First-principles data

Compound & Symmetry & System & Theory & Volume [Å³/atom] \\
\hline
CaCuPtSi$_{2}$ & No. 119 & +1.2% biaxial strain in the (001) plane & rVV10 & 17.6 \\